| formula | case | functional | remark | k_B T² d ln k/dT for the reaction from the adsorbed state at 250 °C [eV] | common logarithm of the forward reaction rate coefficient (per second, from the adsorbed state) at 250 °C | lg(k_rev/s⁻¹), T = 250 °C | base-10 logarithm of the reactive sticking coefficient, 250 °C |
|---|---|---|---|---|---|---|---|
| OH-terminated amorphous SiO2 (4.1 OH nm⁻²) | reaction C3H9Si* + H2 → C3H10Si + H* at a full inhibitor layer of hexamethyldisilazane (bound by SiMe3(NHSiMe3) + H* → SiC3H9* + SiC3H11N; 2.8 per nm²), 1.45 nm² cell, gas at 10 Pa | transition-state theory on rev-vdW-DF2//r²SCAN+rVV10 | r2SCAN+rVV10 missed its lab check on layers' densities and losses; one patch of a glass that a learned potential made; the slab has a lower form | 2.38 | -13.7 | -2.8 | -25.6 |